PBEsol+SOC predicts that UPd2Sn2 in #139 has a magnetic moment of 0.0 μB per atom.
r2SCAN gives FeIr3Ga2 in #123 a magnetic moment of 0.7 μB per atom.
r2SCAN predicts that ZrFePb2O6 in #225 (in the TiFePb2O6 lattice) has a magnetic moment of 0.2 μB per atom.
r2SCAN gives CsCl-type CoSi in Pm-3m (-0.5% uniaxial strain along [111]) a magnetic moment of 0.5 μB per atom.
HSE06 predicts that ScAgCu2F8 in #82 (ε_biax = +2.4% in the (001) plane) has a magnetic moment of 0.2 μB per atom.
WC predicts that V2Ni3Pd3 in Fmmm (on the lattice of V2Pd3Au3) has a magnetic moment of 0.3 μB per atom.
PBEsol gives W2Mo5Co in Pmmm a magnetic moment of 0.2 μB per atom.
r2SCAN gives Fe4CoPdNi2 in I4/mmm a magnetic moment of 1.8 μB per atom.